When a surface Hf atom (bonded to 6 O, and to Cl of the adsorbate; 1.2 Å below the adsorbate-free surface's top heavy atom) beside intact adsorbed Cl2 on hydroxylated (001) surface of monoclinic HfO2 with 7.6 bridging OH groups per nm² (coverage 0.95 per nm²) is calculated with HSE06 ΔSCF on r2SCAN+rVV10 geometries (remark: its lab check passed, but had no case like this; less sure for a transition metal in a compound), the EB(Hf 4f7/2) − EB(substrate Hf 4f7/2) is 0.07 eV.